Simulation summary

| compound | symmetry | theory | remark | result |
|---|---|---|---|---|
| CuSbSe | Pnma | MACE-MPA-0 (machine-learned potential) | - | Hill shear modulus 14.03 GPa; Young's modulus E in the Hill approximation 38.37 GPa; Hill-averaged Poisson ratio 0.368; polycrystalline longitudinal elastic wave velocity vl 3.436 km/s; transverse elastic wave velocity in the polycrystal 1.571 km/s; elastic Debye temperature θD 178.6 K |
| AuWTa | P4/nmm | EAM (force field) | doubtful: it relaxed to a cell whose proportions differ from the given one's by over 8% | Hill shear modulus 64.00 GPa; Young's modulus E in the Hill approximation 172.2 GPa; single-crystal elastic constant C11 257.4 GPa; single-crystal elastic constant C12 143.8 GPa; single-crystal elastic constant C13 160.4 GPa; single-crystal elastic constant C33 222.6 GPa |